Simulation summary

ZrTiC [R3m] was studied in MACE-MPA-0 (machine-learned potential), where its heat of formation equals -0.61 eV atom⁻¹.